At the r2SCAN meta-GGA level, Ir₂ZrIn in I4/mmm, tetragonal shows an occupation n_5p per In atom of 2.3 and an occupied In 5p band center relative to the Fermi level of -3.93 eV. At the r2SCAN meta-GGA level, ScMnC2 in P63/mmc shows an absorption cross section per particle volume (C_abs/V) for a small sphere immersed in water, 400 to 700 nm of 13 μm²/μm³ and an absorption cross section per particle volume (C_abs/V) for a small sphere immersed in water, 700 to 1350 nm of 5.2 μm²/μm³.